formula	symmetry	system	theory	remark	result
Hf3Ni3Sb4	I-43d	-	perturbation theory (r²SCAN)	-	electronic permittivity, as AMSET was given it 28.1
InMg$_2$Sm$_3$	#123	-	r²SCAN	4f levels left out	calculated band gap 0.00 eV
Y$_2$PbTe$_4$	#12	-	r²SCAN+rVV10	-	formation energy -1.30 eV per atom
CoMn$_2$B$_2$	#65	(111) face	r²SCAN	-	work function 4.83 eV
In$_5$La$_3$O$_{12}$	#6	-	r²SCANh	-	static dielectric constant 24.6
Tl2SeCl4	P4/mmm	-	HSEsol	-	volume 30.7 Å³ per atom
Hf2CoAl8	P4/mmm	(112) surface, no spin	r²SCAN	-	surface energy 1.53 J/m²
Ti$_3$N$_2$	#167	(01$\bar{1}$2) face	PBEsol	-	surface energy 2.41 J/m²
NaNiSO$_4$F	#15	-	r²SCAN+U	-	density 3.60 g/cm³; energy above competing phases -13 meV/atom
AlV$_4$C$_3$ MAX phase	#194	-	linear response in r²SCAN	-	electron-phonon coupling λ 0.23
BaSb$_3$O$_6$	#148	-	r²SCAN	-	calculated band gap 0.00 eV
ZnHf$_2$N	#194	-	r²SCAN	-	redness a* less yellowness b* 5.2
pyrite-type ZnSe$_2$	#205	-	DD-RSH-CAM with spin-orbit coupling	-	calculated excess of the least direct gap over the band gap by DD-RSH-CAM 0.27 eV
Ti$_5$BaO$_{11}$	#14	-	Boltzmann equation in r²SCAN	-	share of the lattice thermal conductivity that is tunnelling between modes at 300 K by the Boltzmann equation in r2SCAN 47.64 %; mean width of the phonons, as a share of their frequency, at 300 K by the Boltzmann equation in r2SCAN 4.82 %
Ag2CrO2	P-3m1	-	HSE06	-	formation energy -1.22 eV per atom
ordered W$_{0.5}$Mo$_{0.5}$O$_2$	#65	temperature: 300, mass of: Mo, mass: 183.8	Boltzmann equation in r²SCAN+U, with Mo's mass set to 183.8	without scattering by spins	mean lattice thermal conductivity at 300 K by the Boltzmann equation in r2SCAN+U, with one element's mass changed 41.65 W/(m K); lattice thermal conductivity in its best direction at 300 K by the Boltzmann equation in r2SCAN+U, with one element's mass changed 65.59 W/(m K); lattice thermal conductivity in its worst direction at 300 K by the Boltzmann equation in r2SCAN+U, with one element's mass changed 29.43 W/(m K); ratio of the best direction's lattice thermal conductivity to the worst's at 300 K by the Boltzmann equation in r2SCAN+U, with one element's mass changed 2.23; mean lattice thermal conductivity with one isotope of each element at 300 K by the Boltzmann equation in r2SCAN+U, with one element's mass changed 44.45 W/(m K); lattice thermal conductivity along a at 300 K by the Boltzmann equation in r2SCAN+U, with one element's mass changed 29.93 W/(m K)
Tb2Ni2Zn	Immm	-	r²SCAN	-	bulk modulus 95 GPa
Cd5Ga2Se8	I-4m2	-	derived from AMSET without the carriers' screening of phonons (r²SCAN's bands fitted to HSE06's, with spin-orbit coupling), and from the phonons' Boltzmann equation (r²SCAN+rVV10)	-	peak figure of merit with electrons at 600 K for the lattice scaled from 300 K 0.129
GaZn$_2$CuTe$_4$	#121	-	at 0 K, r²SCAN+rVV10	-	largest clamped Pockels coefficient r 5.11 pm/V; largest clamped n³r 146.5 pm/V; clamped n³r over the permittivity along the field in the best direction 12.74 pm/V
Ti$_2$Ga$_2$Zn$_2$O$_9$	#12	spin-paired calculation	r²SCAN+U	-	density 4.97 g/cm³
WLu$_2$O$_6$	#13	-	Boltzmann equation in r²SCAN	-	share of the lattice thermal conductivity that is tunnelling between modes at 300 K by the Boltzmann equation in r2SCAN 9.65 %; ratio of the best direction's lattice thermal conductivity to the worst's at 300 K by the Boltzmann equation in r2SCAN 1.30; lattice thermal conductivity in its worst direction at 300 K by the Boltzmann equation in r2SCAN 4.38 W/(m K); mean width of the phonons, as a share of their frequency, at 300 K by the Boltzmann equation in r2SCAN 1.95 %; mean lattice thermal conductivity in r2SCAN at 300 K 5.1 W/(m K)
ZrHfN	#31	-	r²SCAN	-	formation energy -1.37 eV per atom
AgTl$_3$Te$_2$	#14	(111) face	r²SCAN+rVV10	-	surface energy 0.36 J/m²
SrFePO$_4$F$_2$	#14	temperature: 300, mass of: Sr, mass: 137.3	Boltzmann equation in r²SCAN+U, with Sr's mass set to 137.3	without scattering by spins	lattice thermal conductivity along b at 300 K by the Boltzmann equation in r2SCAN+U, with one element's mass changed 0.73 W/(m K); lattice thermal conductivity along c at 300 K by the Boltzmann equation in r2SCAN+U, with one element's mass changed 1.50 W/(m K)
HgAg$_2$O$_2$	#96	-	Boltzmann equation in r²SCAN	-	share of the lattice thermal conductivity that is tunnelling between modes at 300 K by the Boltzmann equation in r2SCAN 15.61 %; ratio of the best direction's lattice thermal conductivity to the worst's at 300 K by the Boltzmann equation in r2SCAN 1.98; lattice thermal conductivity in its worst direction at 300 K by the Boltzmann equation in r2SCAN 1.23 W/(m K); mean width of the phonons, as a share of their frequency, at 300 K by the Boltzmann equation in r2SCAN 2.38 %; mean lattice thermal conductivity in r2SCAN at 300 K 1.63 W/(m K)
CuC$_2$S$_2$O$_6$F$_6$	#2	-	r²SCAN+U+rVV10	-	formation energy -1.48 eV per atom
Ge$_2$As$_2$Se$_5$	#164	scheme: MBD-FI, parts: layers	HSE06+MBD-FI	-	exfoliation energy in HSE06+MBD-FI 11.0 meV/Å²
La4O4Se2S	Amm2	-	r²SCAN	-	volume 20.7 Å³ per atom
LiGaTeS	Pna21	-	r²SCAN	-	volume 24.9 Å³ per atom
TbCdSn	P63/mmc	(10-14) surface	r²SCAN	-	work function 4.12 eV
foordite (Nb$_2$SnO$_6$)	-	-	HSE06, of the electrons alone, at long wavelengths	-	birefringence 0.241; refractive index 2.375
RhAs2	P21/c	bands: r2scan, direction: fastest, kelvin: 300, field: 100, length: 50	Monte Carlo on r²SCAN's valleys	-	maximum drift velocity of electrons 0.46 10⁷ cm/s; field at which electrons reach 90% of their maximum velocity 87 kV/cm; drift velocity of electrons at 100 kV/cm 0.42 10⁷ cm/s; mean energy of electrons at 100 kV/cm 0.130 eV; mean velocity of electrons over their first 50 nm at 100 kV/cm 0.45 10⁷ cm/s; electron mobility along the field by Monte Carlo 320 cm²/(V s)